Simulation summary

| crystal | case | functional | remark | mean polar displacement of Ta along a [Å] | mean polar displacement of Ta along b [Å] | mean polar displacement of Ta along c [Å] |
|---|---|---|---|---|---|---|
| KTaO3 (perovskite) | epitaxial (001) film, in-plane biaxial strain of +3%, orthorhombic Amm2, pseudocubic a ≤ b | r2SCAN+rVV10 | not checked against measurements | 0.134 | 0.134 | 0.000 |
| NaTaO3 (perovskite) | (001) film at -3% biaxial strain, space group Pna21, pseudocubic axes a ≤ b | PBEsol | not checked against measurements | 0.000 | 0.000 | 0.083 |
| perovskite RbTaO3 | stress-free, space group Amm2, pseudocubic axes a ≤ b ≤ c | PBEsol | not checked against measurements; functionals disagree on whether it's polar; its symmetry isn't settled; one mode may be slightly unstable | 0.000 | 0.063 | 0.065 |